Simulation summary

With DFT-r2SCAN, we obtain for a Ga atom (bonded to 4 O; 3.73 Å from the defect) at an O vacancy holding one H (charge -1; as H on metal; the missing O was bonded to 2 In, 1 Ga and 1 Zn; nearest metals Ga at 1.7 Å, Zn at 2.6 Å, In at 2.6 Å, In at 3.0 Å and Zn at 3.4 Å) in low-density a-InGaZnO4 model with ρ = 4.75 g·cm⁻³ (remark: such values missed their lab check; a learned potential made the glass; it may ionize in a larger cell; metals trap two of the electrons, and in HSE06 such forms are almost never as stable as charge +1; includes a lasting rearrangement of the glass) a quadrupole coupling C_Q of ⁷¹Ga of -25.4 MHz and a field-gradient asymmetry η of 0.74.